When NdCu₂BS₄ (P3₁21) (temperature: 300) is calculated with r2SCAN meta-GGA, the lattice thermal conductivity along the c axis at room temperature (BTE, r2SCAN) is 2.30 W/(m·K).
We ran r²SCAN+rVV10 on a (001)-oriented BaSr₂AlP₃ surface (Cmce) and found that its surface formation energy is 0.52 J m-2.